With r2SCAN+rVV10, we obtain for a Fe atom occupying a Zn lattice site in zinc silicate phase II (1 in every 12 substituted) a calculated energy separation between the highest filled and lowest empty states of 0.344 eV.

Calculations on the (10-10) facet of Pt3Cu (R-3m) (film thickness 6.3 Å) with N12 yield a vacuum work function of 5.21 eV.

Calculations on SnGe3S2Se2 (R3m) with PBEsol (remark: without LO-TO splitting) yield a maximum zone-center phonon frequency (no LO-TO splitting) of 247 cm⁻¹.

Calculations on the (101) facet of MgCo5Ga4 (P4/mmm) (film thickness 11.2 Å) with r2SCAN+rVV10 (remark: doubtful: it includes the strain energy of another functional's geometry) yield a surface energy γ of 2.17 J m⁻².

With HISS, we obtain for a neutral Ru antisite on the Si site in RuCo3Si8 (Fmmm) (24-site supercell) an electronic density of states near the Fermi level (within about 0.4 eV) of 0.282 states/eV per atom.

Calculations on the (11-20) facet of PdAuIn (R-3m) (film thickness 8.8 Å) with r2SCAN+SOC yield an electronic density of states near the Fermi level (within about 0.2 eV) of 0.327 states/eV per atom.

Calculations on Pt6Zn2PbSb3 (Pm) with r2SCAN yield an isotropic aggregate VS of 1.694 km s⁻¹ and a Debye temperature from elastic constants of 210.9 K.

With HSE06, we obtain for the (11-20) facet of KBiSSe (R3m) (film thickness 8.3 Å) a surface energy γ of 0.24 J m⁻².

Calculations on TiCu8 (I4/mmm) with PET-OMat-S (machine-learned potential) yield an elastic constant C44 of 68.89 GPa, an isotropic Poisson ratio (VRH) of 0.370, a longitudinal wave speed cL in a polycrystal of 4.804 km s⁻¹, an isotropic aggregate VS of 2.180 km s⁻¹ and a Debye temperature from elastic constants of 316.4 K.

Calculations on the (010) facet of La8Ag2Al (C2/m) (film thickness 7.7 Å) with HISS (remark: doubtful: the cells may differ in a second way, such as a distortion that only some of them made, so their differences needn't come from the stated change) yield a vacuum work function of 2.98 eV.

With r2SCAN, we obtain for an Ir atom occupying a Rh lattice site in RhPd2 (I4/mmm) (1 in every 9 substituted) a cell length a of 2.736 Å, a unit cell dimension c of 11.79 Å, a doped-site bond distance d_avg, averaged over the 12 nearest neighbours of 2.727 Å and a relative change in volume per atom of 0.020 %.

With r2SCAN+SOC, we obtain for a neutral Ta vacancy in Zr5TaSb2 (C2/c) (32-atom cell, from the pure elements) (remark: doubtful: it includes the strain energy of another functional's geometry) an E_form of 2.69 eV.